LiF (100) surface, reaction Li(DME)* + F* → Li vacancy + LiF(DME)(g) (DME = 1,2-dimethoxyethane) at a top Li atom (originally bonded to 5 F), 1.18 nm² cell by r²SCAN+rVV10 (remark: not checked against measurements) → desorption energy of the etch product 3.61 eV
non-crystalline In–Ga–Zn oxide with [In]:[Ga]:[Zn] = 1:4:1, O atom (neighbours Ga at 1.83 Å (which has 4 O), Zn at 1.88 Å (4 O), In at 2.15 Å (6 O)), defect-free, quenched sample 8, 1 eV broadening, energy scale calibrated to ZnO's measured peak by LAK with a full core hole on r²SCAN geometries (remark: such values missed their lab check; a learned potential made the glass) → onset of the O K-edge absorption (where the cross-section reaches 0.25 Mb) 532.41 eV, centroid of the O K-edge absorption (over 528 to 548 eV) 538.48 eV, peak energy of the O K-edge absorption (1st of 4 peaks) 534.2 eV, peak energy of the O K-edge absorption (2nd of 4 peaks) 536.0 eV, peak energy of the O K-edge absorption (3rd of 4 peaks) 537.9 eV, peak energy of the O K-edge absorption (4th of 4 peaks) 546.3 eV
amorphous InGaO_x (In/Ga = 2/1), O atom (bonded to 3 In and 1 Ga at 2.06 to 2.24 Å), defect-free, quenched sample 4 by LAK on r²SCAN geometries (remark: such values missed their lab check; a learned potential made the glass) → quadrupole coupling C_Q of ¹⁷O -1.65 MHz
α-In$_2$Se$_3$-type monolayer AlInTe$_3$ (Te-Al-Te-In-Te, bottom to top), relaxed from a polar start, fourfold metal below and sixfold above by HSE06 on r²SCAN+rVV10 geometries (remark: not checked against measurements; another form is lower than the polar one) → valence band maximum relative to the vacuum above (at 0.23 of the way from Γ to M) -5.822 eV, conduction band minimum relative to the vacuum above (at M) -4.624 eV
wurtzite ZnO, nearest-neighbor S$_\text{O}$–Li$_\text{Zn}$ pair, charge 0, spin 1/2, about Cs symmetry by HSE06 (remark: this charge is never the stable one) → net spin on all the Li atoms 0.03 electrons, net spin on all the O atoms 0.32 electrons, net spin on all the S atoms 0.60 electrons, net spin on all the Zn atoms 0.05 electrons
bixbyite In$_2$O$_3$ [Ia$\bar{3}$], nearest-neighbor Zn$_\text{In}$–N$_\text{O}$ pair, charge +1, spin 1/2, on the In site with 6 O at a mean 2.19 Å, about C1 symmetry, nucleus: N with 1 O at 1.37 Å and 2 In at 2.27 to 2.29 Å, part of the defect and with the most spin by HSE06 → isotropic ¹⁴N hyperfine coupling a 30.7 MHz, axial ¹⁴N hyperfine coupling b (A∥ = a + 2b) 34.5 MHz, quadrupole coupling eQVzz/h of ¹⁴N -5.77 MHz, field-gradient asymmetry η 0.62, net spin on the atom (in its Voronoi cell) 0.669 electrons, net s spin on the atom (in its PAW sphere) 0.019 electrons
initially bare β-Si$_3$N$_4$(10$\bar{1}$0) surface after substitution of 3 Br for each of 1.5 N atoms per nm², reaction N(surface) + 3 HBr(g) → 3 Br(surface) + NH3(g), 1.32 nm² cell by r²SCAN+rVV10 (remark: not checked against measurements; a rebuilt layer, which a real surface needn't reach) → mean reaction energy (from zero up to this coverage) -5.51 eV, mean reaction energy (from 0.8 per nm² up to this coverage) -3.92 eV
the reaction MoH2(EtCp)2* → MoH2(EtCp)* + (EtCp)* on Mo(110) precovered with 1.7 (EtCp) per nm², 1.75 nm² cell by harmonic transition-state theory on optB88-vdW//rev-vdW-DF2 (remark: the same calculation in rev-vdW-DF2 missed its lab check on clean surfaces' barriers; an adsorbate's ring lies on the surface, and has nearly left its metal; only an estimate, as no saddle converged; may be too fast, as any rise to the separated fragments isn't counted) → log10 of the forward rate constant in s⁻¹ (200 °C) 5.2, log10 of the forward rate constant in s⁻¹ (300 °C) 6.5, log10 of the forward rate constant in s⁻¹ (400 °C) 7.4
initially bare Au(100), after adsorbing 5.9 S per nm², removal of one surface atom as Au(g), 1.34 nm² cell by RPBE//r²SCAN+rVV10 (remark: not checked against measurements; a rebuilt layer, which a real surface needn't reach; an upper bound) → removal energy (at the easiest site found, with any ligands taken from the surface) 3.04 eV
single manganese adatom at the B-type step edge, with its triangular microfacet, on zinc (0001) by r²SCAN+rVV10 (remark: this method missed its lab check on barriers; the adatom is metastable, as it's lower once it enters or rearranges the surface; it may sink or react before it hops) → hopping barrier along the step's foot 0.244 eV
polar orthorhombic (Pca21) Hf0.5Zr0.5O2 with La on 3.12% of the cation sites and P on 3.12% of the cation sites, stress-free, one quasi-random Hf15Zr15LaPO64 cell by HSE06 (remark: not checked against measurements) → calculated band gap (counting any defect levels) 5.46 eV
α-GaN, nearest-neighbor Cd$_\text{Ga}$–Cd$_\text{Ga}$ pair, in its lowest form at each charge by r2SCAN (remark: the spin is unsure; not checked against measurements) → relaxation volume (charge +1, Fermi level at the valence band top) 16.4 Å³, relaxation volume (charge +1, Fermi level at the conduction band bottom) 22.1 Å³, slope of the formation energy with tensile biaxial strain in the (001) plane (charge +1, Fermi level at the valence band top) -345 meV/%, slope of the formation energy with tensile strain under uniaxial stress along [100] (charge +1, Fermi level at the valence band top, minimum over orientations) -118 meV/%, slope of the formation energy with tensile strain under uniaxial stress along [100] (charge +1, Fermi level at the valence band top, maximum over orientations) -114 meV/%